First-principles data

DFT-PBEsol predicts that inverse Heusler Mn2FeGa (space group F-43m) (biaxially strained by -3% in the (001) plane) (remark: doubtful) has a lowest optical phonon frequency at Γ (imaginary shown as negative) of 196.5 cm⁻¹.